TiTaCo2Al4 [P4mm], Zr substituting for Ta, 1 in 4; r2SCAN+rVV10; DOS near E_F (about ±0.4 eV): 0.637 states/eV per atom